Computed values

crystal	space group	case	functional	specific surface energy [J/m²]
Ni2GeSi	Pmm2	(110) surface, 9.0 Å film	MACE-MPA-0 (machine-learned potential)	0.8